DFT results

1. Mg₂NiPd in Fm3̄m: r2SCAN energy of formation -0.38 eV/atom
2. MnIn₄SnS₈ in R3m: r2SCAN field gradient Vzz (Mn) 0.16 ×10²¹ V/m², field gradient's asymmetry (Mn) 0.00, quadrupole coupling size (Mn) 1.25 MHz, highest NQR line (Mn) 0.374 MHz, field gradient Vzz (Sn) -1.31 ×10²¹ V/m², field gradient's asymmetry (Sn) 0.00
3. BaThSb₂ in R3̄m: r²SCAN+rVV10 hole mass (in the ab plane) 0.35 m_e, hole mass (along c) 0.65 m_e
4. HfPdCu in P4/nmm: r2SCAN states at Fermi level with spin-orbit coupling 0.32 per eV per atom
5. PtCu₆Zn in P4/mmm: r2SCAN electrons per atom (filled shells, Pt 5d) 9.3, band centre from the Fermi level (filled shells, Pt 5d) -3.52 eV, electrons per atom (filled shells, Cu 3d) 9.8, band centre from the Fermi level (filled shells, Cu 3d) -2.99 eV, electrons per atom (filled shells, Zn 3d) 10, band centre from the Fermi level (filled shells, Zn 3d) -7.75 eV
6. Rb₂XeF₈ in Imm2: r2SCAN energy of formation -1.62 eV/atom
7. Zr6RhBi in Pm-3: r2SCAN permittivity at 633 nm (ε1) -16, permittivity at 633 nm (ε2) 27
8. Cr₆AlP in Pm3̄: r2SCAN bulk modulus 98 GPa
9. Nb₁₂PtAu₃ in Pmmm: r2SCAN mean Bader charge (Nb) 0.62 e, mean Bader charge (Pt) -2.06 e, mean Bader charge (Au) -1.79 e
10. Zr₂CoCuZn in P2₁/m: r2SCAN plasma frequency 2.23 eV, rms Fermi velocity 2.12 ×10⁵ m/s, resistivity times mean free path 23.5 ×10⁻¹⁶ Ω m², lowest plasma frequency 1.86 eV, highest plasma frequency 2.39 eV, resistivity times mean free path along best axis 20.5 ×10⁻¹⁶ Ω m²
11. ScTaFe₂ in P4/mmm: r2SCAN mean Bader charge (Sc) 1.43 e, mean Bader charge (Ta) 0.70 e, mean Bader charge (Fe) -1.06 e
12. Mg₂Au₃Bi in P4/mmm: r2SCAN states at Fermi level with spin-orbit coupling 0.38 per eV per atom